DFT results

1. Rh(hfac)(CO)2* → Rh(CF3C(O)CC(CF3)O)(CO)2* + H* on Rh(111) with 2.5 CH3 nm⁻² preadsorbed, 1.57 nm² cell, hfac: hexafluoroacetylacetonate: harmonic transition-state theory on rev-vdW-DF2 (remark: this method missed its lab check on clean surfaces' barriers; the search may have missed a lower arrangement of the layer; may be too fast, as any rise to the separated fragments isn't counted) lg(k_fwd/s⁻¹) at 200 °C -0.7, lg(k_fwd/s⁻¹) at 300 °C 1.8, lg(k_fwd/s⁻¹) at 400 °C 3.6, log10 γ (reaction probability per gas-phase collision with the surface, no blocking by the layer, 300 °C) 0.0
2. reaction Cu(P(CH3)3)(Cp)* → Cu(cyclo[CCHCHCHCH])(P(CH3)3)* + H* on Al-terminated θ-CuAl2(001) precovered with 16.4 H per nm², slab cell with a surface area of 1.83 nm²: harmonic transition-state theory on rev-vdW-DF2 (remark: this method missed its lab check on clean surfaces' barriers; the surface itself rearranges; the layer rearranges into a higher form than its reference, and a lower one may exist; may include a further rebuilding of the surface; may be too fast, as any rise to the separated fragments isn't counted) lg(k_fwd/s⁻¹) at 200 °C -1.0, lg(k_fwd/s⁻¹) at 300 °C 1.6, lg(k_fwd/s⁻¹) at 400 °C 3.5, log10 γ (reaction probability per gas-phase collision with the surface, no blocking by the layer, 300 °C) -10.2
3. adsorbed N2O → adsorbed NO + adsorbed N on Ru(0001) bearing 3.1 Me-amd ligands per nm², 1.59 nm² cell, Me-amd: N,N'-dimethylacetamidinate: harmonic transition-state theory on r2SCAN+rVV10//rev-vdW-DF2 (remark: the same calculation in rev-vdW-DF2 missed its lab check on clean surfaces' barriers) lg(k_fwd/s⁻¹) at 200 °C 10.2, lg(k_fwd/s⁻¹) at 300 °C 10.7, lg(k_fwd/s⁻¹) at 400 °C 11.1, log10 γ (reaction probability per gas-phase collision with the surface, no blocking by the layer, 300 °C) 0.0
4. the reaction Hf(MeCp)N* → HfN* + (MeCp)* on Hf/N-terminated HfN(100): harmonic transition-state theory on r2SCAN+rVV10//rev-vdW-DF2 (remark: the same calculation in rev-vdW-DF2 missed its lab check on barriers; DFT didn't follow the whole path) lg(k_fwd/s⁻¹) at 200 °C 0.9, lg(k_fwd/s⁻¹) at 300 °C 2.9, lg(k_fwd/s⁻¹) at 400 °C 4.3, log10 of the reverse rate constant in s⁻¹ at 300 °C, per site at unit coverages 8.0
5. reaction Ti(CH3)Cl3* → TiCl3* + CH3* on Al-terminated γ-TiAl(110) precovered with 8.8 Cl per nm², slab cell with a surface area of 1.37 nm²: harmonic transition-state theory on r2SCAN+rVV10//rev-vdW-DF2 (remark: the same calculation in rev-vdW-DF2 missed its lab check on clean surfaces' barriers; the surface itself rearranges; the layer rearranges into a lower form than its reference; an adsorbed state may be short-lived; the layer has a lower arrangement that the search missed; counts from the reactant's rearranged layer; the top may be too high, as its layer is in a higher form than the reactant's; the search may have missed a lower arrangement of the layer; may include a further rebuilding of the surface; the layer is metastable; no saddle, and the path may rise further; the slab's lower magnetic state isn't used; may be too fast, as any rise to the separated fragments isn't counted) lg(k_fwd/s⁻¹) at 200 °C -8.5, lg(k_fwd/s⁻¹) at 300 °C -5.4, lg(k_fwd/s⁻¹) at 400 °C -3.1
6. reaction Al(iPr-amd)(C2H5)2* → Al(iPr-amd)(C2H5)* + C2H5* on Al-terminated NiAl(100), iPr-amd: N,N'-diisopropylacetamidinate: harmonic transition-state theory on optB88-vdW//rev-vdW-DF2 (remark: the same calculation in rev-vdW-DF2 missed its lab check on barriers; a bond is so stretched that an adsorbate may be little more than its pieces) lg(k_fwd/s⁻¹) at 200 °C 9.2, lg(k_fwd/s⁻¹) at 300 °C 9.7, lg(k_fwd/s⁻¹) at 400 °C 10.1
7. the reaction Pt(CH2CHCH2)2* → Pt(CH2CHCH2)* + CH2CHCH2* on Si-terminated PtSi(011) (axes b < a < c) precovered with 15.8 Si per nm², 1.58 nm² cell: harmonic transition-state theory on r2SCAN+rVV10//rev-vdW-DF2 (remark: the same calculation in rev-vdW-DF2 missed its lab check on clean surfaces' barriers; the surface itself rearranges; the barrier may be far too high, as the path may not begin at the reactant's lowest pose; the search may have missed a lower arrangement of the layer; may be too fast, as any rise to the separated fragments isn't counted) lg(k_fwd/s⁻¹) at 200 °C 2.7, lg(k_fwd/s⁻¹) at 300 °C 4.4, lg(k_fwd/s⁻¹) at 400 °C 5.5
8. reaction H2* + F* → HF* + H* on Si-terminated HfSi(210) (axes b < c < a): harmonic transition-state theory on rev-vdW-DF2 (remark: this method missed its lab check on barriers) log10 of the forward reaction rate per site in s⁻¹ at unit coverages and 200 °C -4.4, log10 of the forward reaction rate per site in s⁻¹ at unit coverages and 300 °C -1.6, log10 of the forward reaction rate per site in s⁻¹ at unit coverages and 400 °C 0.5, log10 of the reverse rate constant in s⁻¹ at 300 °C, per site at unit coverages 10.0
9. reaction Sc(acac)3* → Sc(CH3C(O)CHC(CH2)O)(acac)2* + H* on Al/Sc-terminated Al3Sc(111) precovered with 4.9 CH3 per nm², 2.03 nm² cell, acac: acetylacetonate: harmonic transition-state theory on r2SCAN+rVV10//rev-vdW-DF2 (remark: the same calculation in rev-vdW-DF2 missed its lab check on clean surfaces' barriers; may be too fast, as any rise to the separated fragments isn't counted) lg(k_fwd/s⁻¹) at 200 °C 1.7, lg(k_fwd/s⁻¹) at 300 °C 3.7, lg(k_fwd/s⁻¹) at 400 °C 5.1
10. the reaction MoF6* → MoF5* + F* on Mo(110) precovered with 23.2 B per nm², 1.12 nm² cell: harmonic transition-state theory on RPBE//rev-vdW-DF2 (remark: only an estimate, as no saddle converged) lg(k_fwd/s⁻¹) at 200 °C 12.7, lg(k_fwd/s⁻¹) at 300 °C 12.8, lg(k_fwd/s⁻¹) at 400 °C 12.8, log10 of the reactive sticking probability at 300 °C -1.2
11. H transfer to the surface (Si2H6* → SiH3SiH2* + H*) on the Si-terminated Mo3Si(110) slab with a preadsorbed O layer of 17.0 atoms nm⁻², slab cell with a surface area of 1.35 nm²: harmonic transition-state theory on optB88-vdW//rev-vdW-DF2 (remark: the same calculation in rev-vdW-DF2 missed its lab check on clean surfaces' barriers; the surface itself rearranges; the layer rearranges into a lower form than its reference; it may split as it lands; the layer has a lower arrangement that the search missed; the barrier may be too high, as the path starts above the reactants' lowest state; counts from the reactant's rearranged layer; the top may be too high, as its layer is in a higher form than the reactant's; the search may have missed a lower arrangement of the layer; may include a further rebuilding of the surface) lg(k_fwd/s⁻¹) at 200 °C -34.6, lg(k_fwd/s⁻¹) at 300 °C -26.4, lg(k_fwd/s⁻¹) at 400 °C -20.6
12. CH3CH2CH2CH3(ads) → CH3CH2CH2CH2(ads) + H(ads) on CoSi2(110) with mixed Co/Si termination: harmonic transition-state theory on RPBE//rev-vdW-DF2 (remark: the reactant is unbound in this method, so this means little) lg(k_fwd/s⁻¹) at 200 °C 0.6, lg(k_fwd/s⁻¹) at 300 °C 2.6, lg(k_fwd/s⁻¹) at 400 °C 4.0
13. reaction Ni(EtCp)2* + H* → Ni(EtCp)* + EtCpH* on Ni/Si-terminated NiSi(111) precovered with 2.6 H per nm², 1.54 nm² cell, EtCpH: 1-ethylcyclopentadiene: harmonic transition-state theory on RPBE//rev-vdW-DF2 (remark: the layer rearranges into a higher form than its reference, and a lower one may exist; the barrier may be too low, as DFT didn't follow the whole path; DFT didn't follow the whole path; the saddle is mainly another motion than the bond's breaking; may be too fast, as any rise to the separated fragments isn't counted) log10 of the forward reaction rate per site in s⁻¹ at unit coverages and 200 °C 1.1, log10 of the forward reaction rate per site in s⁻¹ at unit coverages and 300 °C 3.2, log10 of the forward reaction rate per site in s⁻¹ at unit coverages and 400 °C 4.7
14. dissociation of adsorbed SiH2I2 into SiHI2* and H* on the Ru/Si-terminated (110) surface of CsCl-type RuSi at an extra Si precoverage of 14.4 nm⁻², slab cell with a surface area of 0.97 nm²: harmonic transition-state theory on optB88-vdW//rev-vdW-DF2 (remark: the same calculation in rev-vdW-DF2 missed its lab check on clean surfaces' barriers; the surface itself rearranges) lg(k_fwd/s⁻¹) at 200 °C 7.5, lg(k_fwd/s⁻¹) at 300 °C 8.4, lg(k_fwd/s⁻¹) at 400 °C 9.0, log10 of the reverse rate constant in s⁻¹ at 300 °C, per site at unit coverages 2.2, log10 of the reactive sticking probability at 300 °C -3.1
15. the reaction Ru(acac)2(CO)2* → Ru(CH3C(O)CC(CH3)O)(acac)(CO)2* + H* on Al-terminated RuAl(100) precovered with 11.2 H per nm², 1.61 nm² cell, acac: acetylacetonate: harmonic transition-state theory on RPBE//rev-vdW-DF2 (remark: the barrier may be far too high, as the path may not begin at the reactant's lowest pose; may be too fast, as any rise to the separated fragments isn't counted) lg(k_fwd/s⁻¹) at 200 °C -5.5, lg(k_fwd/s⁻¹) at 300 °C -2.3, lg(k_fwd/s⁻¹) at 400 °C 0.1
16. CH2C* -> CH2* + C* at the Si-terminated tetragonal MoSi2 (112) surface: harmonic transition-state theory on rev-vdW-DF2 (remark: this method missed its lab check on barriers; the surface itself rearranges; the saddle has no imaginary mode on a rigid slab) lg(k_fwd/s⁻¹) at 200 °C -0.6, lg(k_fwd/s⁻¹) at 300 °C 1.8, lg(k_fwd/s⁻¹) at 400 °C 3.5, log10 of the reverse rate constant in s⁻¹ at 300 °C, per site at unit coverages 8.7
17. reaction NiCpN* → NiN* + (Cp)* on Al-terminated Ni2Al3(10-11): harmonic transition-state theory on optB88-vdW//rev-vdW-DF2 (remark: the same calculation in rev-vdW-DF2 missed its lab check on barriers; the surface itself rearranges; only an estimate, as no saddle converged; further bonds break past the saddle) lg(k_fwd/s⁻¹) at 200 °C 3.1, lg(k_fwd/s⁻¹) at 300 °C 4.9, lg(k_fwd/s⁻¹) at 400 °C 6.1, log10 of the reverse rate constant in s⁻¹ at 300 °C, per site at unit coverages 10.5
18. dissociation of adsorbed HCOOH into HCOO* and H* on Ir(211) bearing 1.6 hexafluoroacetylacetonate per nm², 1.82 nm² cell, hfac: hexafluoroacetylacetonate: harmonic transition-state theory on rev-vdW-DF2 (remark: this method missed its lab check on clean surfaces' barriers) lg(k_fwd/s⁻¹) at 200 °C 10.1, lg(k_fwd/s⁻¹) at 300 °C 10.6, lg(k_fwd/s⁻¹) at 400 °C 10.9, log10 of the reverse rate constant in s⁻¹ at 300 °C, per site at unit coverages 2.9
19. CH2C(O)CCHCHC* + O* -> CHC(O)CCHCHC* + OH* on Pt (111): harmonic transition-state theory on rev-vdW-DF2 (remark: this method missed its lab check on barriers) log10 of the forward reaction rate per site in s⁻¹ at unit coverages and 200 °C 1.0, log10 of the forward reaction rate per site in s⁻¹ at unit coverages and 300 °C 3.1, log10 of the forward reaction rate per site in s⁻¹ at unit coverages and 400 °C 4.6, log10 of the reverse rate constant in s⁻¹ at 300 °C, per site at unit coverages 2.6
20. reaction CoCp(CO)2* → Co(cyclo[CCHCHCHCH])(CO)2* + H* on Co/Si-terminated CoSi(100) precovered with 2.6 N(CH3)2 per nm², slab cell with a surface area of 1.56 nm²: harmonic transition-state theory on RPBE//rev-vdW-DF2 (remark: an adsorbed state may be short-lived; may be too fast, as any rise to the separated fragments isn't counted; the reactant is unbound in this method, so this means little) lg(k_fwd/s⁻¹) at 200 °C 7.3, lg(k_fwd/s⁻¹) at 300 °C 8.2, lg(k_fwd/s⁻¹) at 400 °C 8.9
21. Langmuir–Hinshelwood reaction between MoBr4* and H* giving MoBr3* and HBr* on Mo/N-terminated beta-Mo2N(001): harmonic transition-state theory on optB88-vdW//rev-vdW-DF2 (remark: the same calculation in rev-vdW-DF2 missed its lab check on barriers; the program warned about an electronic state; close to its periodic image, so may depend on the cell's size; a much lower path may exist; the path's real top is probably higher; probably too high; only an estimate, as no saddle converged; a reactant or product has no intact minimum) log10 of the forward reaction rate per site in s⁻¹ at unit coverages and 200 °C -16.6, log10 of the forward reaction rate per site in s⁻¹ at unit coverages and 300 °C -11.1, log10 of the forward reaction rate per site in s⁻¹ at unit coverages and 400 °C -7.2
22. SiH2N(CH3)2–H bond-breaking step SiH3N(CH3)2* → SiH2N(CH3)2* + H* on Si-terminated NbSi2(10-12) with 3.9 CH3O nm⁻² preadsorbed, slab cell with a surface area of 1.53 nm²: harmonic transition-state theory on RPBE//rev-vdW-DF2 (remark: an adsorbed state may be short-lived; the layer rearranges into a higher form than its reference, and a lower one may exist; may be too fast, as any rise to the separated fragments isn't counted) lg(k_fwd/s⁻¹) at 200 °C 13.0, lg(k_fwd/s⁻¹) at 300 °C 13.1, lg(k_fwd/s⁻¹) at 400 °C 13.1
23. reaction of adsorbed Si2H6 with adsorbed chlorine to form adsorbed SiH3SiH2 and adsorbed HCl on Si/Ti-terminated C54-TiSi2(131), with cell axes ordered a < b < c: harmonic transition-state theory on optB88-vdW//rev-vdW-DF2 (remark: the same calculation in rev-vdW-DF2 missed its lab check on barriers; only an estimate, as no saddle converged; a reactant or product has no intact minimum) log10 of the forward reaction rate per site in s⁻¹ at unit coverages and 200 °C -10.6, log10 of the forward reaction rate per site in s⁻¹ at unit coverages and 300 °C -6.4, log10 of the forward reaction rate per site in s⁻¹ at unit coverages and 400 °C -3.4
24. reaction AlCpI2* → AlCpI* + I* on Al-terminated D023-ZrAl3(110): harmonic transition-state theory on optB88-vdW//rev-vdW-DF2 (remark: the same calculation in rev-vdW-DF2 missed its lab check on barriers) lg(k_fwd/s⁻¹) at 200 °C 11.6, lg(k_fwd/s⁻¹) at 300 °C 11.8, lg(k_fwd/s⁻¹) at 400 °C 11.9, log10 of the reverse rate constant in s⁻¹ at 300 °C, per site at unit coverages 9.2, log10 of the reactive sticking probability at 300 °C 0.0
25. reaction hfac* → CF3C(O)CC(CF3)O* + H* on Al/Cu-terminated η2-CuAl(001) (axes b < c < a), hfac: hexafluoroacetylacetonate: harmonic transition-state theory on rev-vdW-DF2 (remark: this method missed its lab check on barriers; a much lower path may exist) lg(k_fwd/s⁻¹) at 200 °C -3.5, lg(k_fwd/s⁻¹) at 300 °C -0.4, lg(k_fwd/s⁻¹) at 400 °C 1.7, log10 of the reverse rate constant in s⁻¹ at 300 °C, per site at unit coverages 4.0
26. reaction WO2Cl2* + Si* -> WO2Cl* + SiCl* on silicon-terminated tetragonal WSi2(112) precovered with 14.5 Si/nm², slab cell with a surface area of 1.24 nm²: harmonic transition-state theory on r2SCAN+rVV10//rev-vdW-DF2 (remark: the same calculation in rev-vdW-DF2 missed its lab check on clean surfaces' barriers; the surface itself rearranges; the search may have missed a lower arrangement of the layer; only an estimate, as no saddle converged; may be too fast, as any rise to the separated fragments isn't counted) log10 of the forward reaction rate per site in s⁻¹ at unit coverages and 200 °C 5.4, log10 of the forward reaction rate per site in s⁻¹ at unit coverages and 300 °C 6.6, log10 of the forward reaction rate per site in s⁻¹ at unit coverages and 400 °C 7.4